Compound; Case; Method; Remark; Result
amorphous Ga-Zn oxide (Ga:Zn = 1:2); "O atom (neighbours Ga at 1.87 Å (which has 4 O), Zn at 1.97 Å (4 O), Zn at 2.03 Å (4 O), Zn at 2.43 Å (5 O); 2.29 Å from the defect) at an O vacancy (charge +2; the missing O was bonded to 1 Ga and 2 Zn; nearest metals Zn at 2.0 Å, Ga at 2.0 Å, Zn at 2.2 Å, Ga at 3.2 Å and Zn at 3.2 Å), 1 eV broadening, energy scale calibrated to ZnO's measured peak"; LAK with a full core hole on r²SCAN geometries; "such values missed their lab check; a learned potential made the glass; includes a lasting rearrangement of the glass"; "oxygen K-edge XAS onset (0.25 Mb cross-section threshold) 531.95 eV; absorption-weighted mean photon energy ⟨E⟩ at the O K edge from 528 to 548 eV 538.06 eV; O K-edge XANES peak energy (peak 1 of 2) 533.7 eV; O K-edge XAS peak position (peak 2 of 2) 539.3 eV"
a-In–Ga–Zn–O with cation ratio In:Ga:Zn = 5:1:3; O atom (neighbours Zn at 2.02 Å (which has 5 O), In at 2.03 Å (5 O), In at 2.05 Å (6 O)), defect-free, melt-quenched sample 5, broadened by 1 eV, energy scale aligned to the experimental peak of ZnO; r²SCAN with a full core hole; "such values missed their lab check; a learned potential made the glass"; "oxygen K-edge XAS onset (0.25 Mb cross-section threshold) 531.30 eV; absorption-weighted mean photon energy ⟨E⟩ at the O K edge from 528 to 548 eV 538.23 eV; O K-edge XANES peak energy (peak 1 of 3) 532.8 eV; O K-edge XAS peak position (peak 2 of 3) 536.4 eV; position of the 3rd of 3 oxygen K-edge X-ray absorption peaks 539.7 eV"